[BEEF-vdW] WNi2 (P6/mmm), (10-10) surface, 14.0 Å film: work function = 4.99 eV
[BEEF-vdW] AlGa₂Ca (001) (Pnma, #62), 11.2 Å film: work function = 3.88 eV